DFT results

1. Sn$_2$Au$_4$Ba$_2$SeS$_5$Te$_2$ (No. 1): M06-SX calculated minimum direct band gap 1.567 eV
2. MgCd$_3$S$_3$Se (No. 123): PET-MAD-S 1.6 (machine-learned potential) enthalpy of formation -0.93 eV atom⁻¹
3. TiP (No. 225): r²SCAN density 4.231 g/cm^3, avg. NN distance r$_{NN}$ 2.492 Å, unit-cell edge length a 4.983 Å, mean bond length between the Ti site and its 6 nearest neighbours 2.492 Å [measured: TiP (P63/mmc): density 4.27 g/cm³ (X-ray)]
4. TlRbSn2O3 (R-3m): HSE strong-absorption onset (α = 10 μm⁻¹) 2.253 eV, reflectance at 589 nm 24.03 %, n(589 nm) 2.921, extinction coefficient at 589 nm 0.082, n(193 nm) 1.678, extinction coefficient at 193 nm 0.853